DFT results

1. C₅H₃I₂N (Fmm2, no. 42), +0.75% [100] uniaxial strain: rVV10 hole effective mass (harmonic mean over directions) 0.956 mₑ, strain energy per atom 0.048 meV atom⁻¹, uniaxial stress (tension positive) 0.128 GPa
2. HfBaSb₂O₈ (C2/m, no. 12): LDA (remark: doubtful) hole effective mass (harmonic mean over directions) 3.285 mₑ
3. PtPbO₄ (I4₁md, no. 109): SCAN (remark: doubtful) hole effective mass (harmonic mean over directions) 2.371 mₑ
4. GaHg₂NaS₄ (I-42m, no. 121): LDA hole effective mass (harmonic mean over directions) 0.323 mₑ
5. In₂Zn₅S₈ (I-4m2, no. 119), -1.6% [110] uniaxial strain: PBEsol hole effective mass (harmonic mean over directions) 0.519 mₑ, strain energy per atom 0.788 meV atom⁻¹, uniaxial stress (tension positive) -0.677 GPa
6. Ca2B2SiO7 (P-421m): GLLB-SC (remark: doubtful) hole effective mass (harmonic mean over directions) 3.897 mₑ
7. C18H10Cl2O2S2 (P-1), at 4 GPa: rVV10 (remark: doubtful: the cell isn't fully relaxed) hole effective mass (harmonic mean over directions) 2.752 mₑ
8. demicheleite-(Br) (BiSBr) (Pnma): AM05 (remark: doubtful) hole effective mass (harmonic mean over directions) 0.913 mₑ
9. BaCaSnAs2 (Cmc21): BLYP hole effective mass (harmonic mean over directions) 0.292 mₑ
10. AlAgSe₂ (P3m1, no. 156): SCAN hole effective mass (harmonic mean over directions) 0.527 mₑ
11. SnGeSTe (Pm, no. 6): rev-vdW-DF2 hole effective mass (harmonic mean over directions) 0.233 mₑ
12. ZrTi3O8 (Pm), +2.4% uniaxial strain along [010], other dimensions held: r2SCAN hole effective mass (harmonic mean over directions) 1.522 mₑ, strain energy per atom 6.277 meV atom⁻¹, uniaxial stress (tension positive) 7.148 GPa
13. BeCd5Te6 (P3m1), -1.2% biaxial strain in the (11-20) plane: PBEsol hole effective mass (harmonic mean over directions) 0.221 mₑ, strain energy per atom 2.096 meV atom⁻¹, ⟨σ∥⟩ (tension positive) -0.812 GPa
14. Li₂HCl (R-3m, no. 166), +1% (0001) biaxial strain: PBEsol hole effective mass (harmonic mean over directions) 0.752 mₑ, strain energy per atom 0.297 meV atom⁻¹, ⟨σ∥⟩ (tension positive) 0.861 GPa
15. HgK₄P₂ (R-3m, no. 166), under biaxial strain of +1% in the (11-20) plane, other dimensions fixed: PBEsol (remark: doubtful) hole effective mass (harmonic mean over directions) 2.252 mₑ
16. Ag₄PbCaGe₂S₈ (P222, no. 16): PBEsol (remark: doubtful: the gap is so narrow that the bands may be inverted) hole effective mass (harmonic mean over directions) 0.346 mₑ
17. AuCsO (Cmcm, no. 63): PBEsol (remark: doubtful) hole effective mass (harmonic mean over directions) 1.845 mₑ
18. AuRb₂I₃Br₂ (P-1, no. 2): PBEsol (remark: doubtful: the gap is so narrow that the bands may be inverted) hole effective mass (harmonic mean over directions) 0.076 mₑ
19. C₃H₃BrO₂ (Cmc2₁, no. 36), at 3 gigapascals: OFR2 hole effective mass (harmonic mean over directions) 3.512 mₑ, median photon energy hν for optical transitions 8.177 eV
20. LaAg₂SbTe₃S (Pm, no. 6), at the lattice parameters of Na₂LaSbTe₃S: HSE06 (remark: doubtful) hole effective mass (harmonic mean over directions) 0.320 mₑ
21. Li6UO6 (R-3m): TASK (remark: doubtful) hole effective mass (harmonic mean over directions) 2.497 mₑ
22. corundum-type In₂O₃ (R-3c, no. 167), [0001], [1-100] shear strain component = +2.25%: HSE06 (remark: doubtful: two programs disagree under PBEsol) hole effective mass (harmonic mean over directions) 1.485 mₑ
23. moganite (SiO2) (C2/c), -1.5% uniaxial strain along [100]: r2SCAN (remark: doubtful) hole effective mass (harmonic mean over directions) 3.132 mₑ
24. SnZnCs₂TeSe₃ (Cm, no. 8): PBEsol hole effective mass (harmonic mean over directions) 0.508 mₑ